Computed values

CsCl-type NiAl 1/2[1 -1 1](3 1 0) antiphase boundary by r2SCAN (remark: not checked against measurements) => anti-phase boundary energy 1.207 J/m2
antiphase boundary on (1 0 0) with displacement vector 1/3[0 0 1] in C11b MoSi2 by RPBE (remark: not checked against measurements) => anti-phase boundary energy 1.978 J/m2
Al-rich 1/2[1 -1 1](1 0 0) APB in CsCl-type RuAl by PBEsol (remark: not checked against measurements) => areal energy of the APB, μ_Al equal to the energy per atom of elemental Al -1.246 J/m2
Al-rich 1/2[1 -1 1](1 0 0) APB in CsCl-type OsAl by RPBE (remark: not checked against measurements) => areal energy of the APB, μ_Al equal to the energy per atom of elemental Al -1.146 J/m2
CsCl-type ScAl 1/2[1 -1 1](3 1 0) antiphase boundary by PBEsol (remark: not checked against measurements) => anti-phase boundary energy 0.711 J/m2
Al-rich antiphase boundary on (1 1 1) with displacement vector 1/2[1 0 0] in fluorite AuAl2 by RPBE (remark: not checked against measurements) => areal energy of the APB, μ_Al equal to the energy per atom of elemental Al 0.718 J/m2
Ni-rich antiphase boundary on (1 1 1) with displacement vector 1/2[1 0 0] in fluorite NiSi2 by r2SCAN (remark: not checked against measurements) => areal energy of the APB, μ_Si equal to the energy per atom of elemental Si 1.520 J/m2
W-rich antiphase boundary on (0 0 1) with displacement vector 1/3[0 0 -1] in C11b WSi2 by r2SCAN (remark: not checked against measurements) => areal energy of the APB, μ_Si equal to the energy per atom of elemental Si 1.471 J/m2
the Al-rich antiphase boundary on (1 0 0) with displacement vector 1/2[1 -1 0] in L12 Al3Lu by RPBE (remark: not checked against measurements) => areal energy of the APB, μ_Al equal to the energy per atom of elemental Al 0.315 J/m2